Calculated properties

| compound | system | functional | remark | Ru-Cl separation at the saddle point (bond formed in the reaction) [angstrom] | r‡(Ru-Cl), shorter of two cleaved bonds [angstrom] | Ru-Cl distance at the transition state, a bond that the reaction breaks, longer of two [angstrom] | lower bound on the barrier's imaginary frequency along the reaction coordinate at the transition state [cm^-1] |
|---|---|---|---|---|---|---|---|
| Ru(0001) with 6.0 Cl per nm² on its terrace | etch step *RuOCl + *Cl → RuOCl2(g) (the Ru is an adatom, and takes Cl from the terrace), 1.01 nm² cell | r²SCAN+rVV10 | the saddle may be that of another motion | 3.56 | 3.10 | 3.32 | 51 |